Computed values

DFT-PBEsol run on orthorhombic beryllium cadmium zinc selenide (BeCdZn3Se5) (space group Imm2) (remark: doubtful) finished: average ε_∞ = 7.268, mean long-wavelength refractive index = 2.696
DFT-r2SCAN run on SrAlSiP3 (space group P21) finished: average ε_∞ = 7.983, mean long-wavelength refractive index = 2.825